Calculated properties

[r2SCAN-D4//ωB97X-D3(BJ)] gas-phase abstraction reaction of WO2Cl2 with SiCl3 to give WO2Cl and SiCl4 (remark: the same calculation in ωB97M-V missed its lab check on transition metals' reaction enthalpies; strong spin-orbit coupling is left out): ΔH_rxn at 298 K = 10.5 kJ/mol
[CCSD(T)//ωB97X-D3(BJ)] homogeneous gas-phase protolytic reaction between BBr2OH and H2O producing BBr(OH)2 and HBr: ΔH_rxn at 298 K = -60.6 kJ/mol
[PBE0-D3(BJ)//ωB97X-D3(BJ)] the gas-phase ligand exchange BBr3 + TiCl4 → BBr2Cl + TiBrCl3 (remark: not checked against measurements): ΔH_rxn at 298 K = -11.5 kJ/mol
[r2SCAN-D4//ωB97X-D3(BJ)] vapor-phase conversion of Ti(CH3)Cl3 to Ti(N(CH3)2)Cl3 by protonolysis with HN(CH3)2 (byproduct CH4) (remark: the same calculation in ωB97M-V missed its lab check on transition metals' reaction enthalpies): ΔH_rxn at 298 K = -136.7 kJ/mol